Formula & System & Functional & Remark & Result \\
\hline
GaSb (F-43m) at a substitutional Se doping level of 5.5×10²⁰ cm⁻³ (Sb-site dopant fraction x = 3.12%) & periodic doping, neutral charge state, lattice vectors held at pristine r2SCAN+rVV10 values, SOC off & TASK on r²SCAN geometries & not checked against measurements; the Fermi level is uncertain; the sampled k-points may miss some valleys & Fermi energy measured from the bottom of the conduction band 0.473 eV \\
Si$_3$Ge (P-4m2) with a substitutional Bi concentration of 3.8×10²⁰/cm³ (3.12% of Ge lattice sites) & ordered-alloy model without spin-orbit coupling, periodic arrangement of neutral dopant atoms, undoped bulk r2SCAN cell dimensions & r2SCAN & not checked against measurements; the sampled k-points may miss some valleys & E$_F$ − E$_{CBM}$ of the pure host at equal electron concentration with a homogeneous compensating background charge 0.298 eV \\